Formula, Space group, Theory, ⟨d⟩ from the Ir site to its 12 NNs [Å]
Al6Cu4CoIr, P2/m, PBEsol, 2.640
Al5Ir, C2/m, PBE, 2.760